Computed values

With PET-MAD-S 1.6+D3(BJ) (machine-learned potential), we obtain for trigonal GeSi$_{4}$C$_{5}$ in P3m1, No. 156 (biaxially strained by +1% in the (0001) plane) an E$_{strain}$ of 3.630 meV/atom and a direction-averaged in-plane stress σ$_{ip}$ (positive for tension) of 5.389 GPa.
With SevenNet-l3i5 (machine-learned potential), we obtain for orthorhombic Fe$_{3}$Co$_{5}$ in Amm2, No. 38 (biaxially strained by -1.2% in the (001) plane) an E$_{strain}$ of 3.022 meV/atom and a direction-averaged in-plane stress σ$_{ip}$ (positive for tension) of -3.693 GPa.
With r²SCAN, we obtain for cubic Si$_{4}$GeC$_{3}$ in P$\bar{4}$3m, No. 215 (uniaxial strain ε = -2% along [111]) an E$_{strain}$ of 5.480 meV/atom and a uniaxial stress (+ tensile, − compressive) of -6.929 GPa.
Calculations on tetragonal KLiHI in P4mm, No. 99 (biaxially strained by -1.5% in the (100) plane) with PBE+D3(BJ) yield an E$_{strain}$ of 1.909 meV/atom and a direction-averaged in-plane stress σ$_{ip}$ (positive for tension) of -0.821 GPa.
With PET-OMat-S (machine-learned potential), we obtain for TiMoN2 in P-6m2 (-2% biaxial strain in the (10-10) plane) an E$_{strain}$ of 16.91 meV/atom and a direction-averaged in-plane stress σ$_{ip}$ (positive for tension) of -14.33 GPa.
Calculations on α-quartz silicon(IV) oxide (biaxially strained by -3% in the (0001) plane) with Vashishta (force field) yield an E$_{strain}$ of 5.579 meV/atom and a direction-averaged in-plane stress σ$_{ip}$ (positive for tension) of -2.479 GPa.
Calculations on orthorhombic CaSn in Cmcm, No. 63 (uniaxial strain ε = +2% along [001]) with PET-OMat-S (machine-learned potential) yield an E$_{strain}$ of 1.707 meV/atom and a uniaxial stress (+ tensile, − compressive) of 0.877 GPa.
With GGA-PBEsol, we obtain for orthorhombic In$_{4}$Te$_{2}$SeS in Fmm2, No. 42 (biaxially strained by +2% in the (010) plane) an E$_{strain}$ of 3.717 meV/atom and a direction-averaged in-plane stress σ$_{ip}$ (positive for tension) of 1.166 GPa.
With EAM (force field), we obtain for trigonal AgNi$_{2}$Al in P3m1, No. 156 (biaxially strained by -3.6% in the (10$\bar{1}$0) plane) an E$_{strain}$ of 19.58 meV/atom and a direction-averaged in-plane stress σ$_{ip}$ (positive for tension) of -6.255 GPa.
With MACE-MPA-0 (machine-learned potential), we obtain for monoclinic CoCuGeSi in Pm, No. 6 (uniaxial strain ε = +1.6% along [010]) an E$_{strain}$ of 0.504 meV/atom and a uniaxial stress (+ tensile, − compressive) of 0.805 GPa.
With GGA-PBE, we obtain for titanium(IV) oxide(B) (uniaxial strain ε = +1% along [010]) an E$_{strain}$ of 0.784 meV/atom and a uniaxial stress (+ tensile, − compressive) of 2.229 GPa.
With GGA-PBE, we obtain for SnWO5 in Pmc21 (+1% biaxial strain in the (100) plane) an E$_{strain}$ of 1.117 meV/atom and a direction-averaged in-plane stress σ$_{ip}$ (positive for tension) of 1.062 GPa.
With PET-OMAD-S (machine-learned potential), we obtain for tetragonal GeSi$_{2}$ in I$\bar{4}$m2, No. 119 (uniaxial strain ε = -2% along [001]) an E$_{strain}$ of 2.322 meV/atom and a uniaxial stress (+ tensile, − compressive) of -1.735 GPa.
With PET-OMat-S (machine-learned potential), we obtain for tetragonal In$_{5}$Sb$_{3}$As$_{2}$ in I$\bar{4}$m2, No. 119 (under biaxial strain of -2.25% in the (001) plane, other dimensions fixed) an E$_{strain}$ of 10.47 meV/atom and a direction-averaged in-plane stress σ$_{ip}$ (positive for tension) of -2.277 GPa.
With GGA-PBE, we obtain for Sn2Ge3Se3Te2 in R3m (+2.4% uniaxial strain along [010], other dimensions held) an E$_{strain}$ of 3.846 meV/atom and a uniaxial stress (+ tensile, − compressive) of 1.829 GPa.
Calculations on HfSnO4 in Cmmm (+3% biaxial strain in the (001) plane, other dimensions held) with DFT-LDA yield an E$_{strain}$ of 28.92 meV/atom and a direction-averaged in-plane stress σ$_{ip}$ (positive for tension) of 11.85 GPa.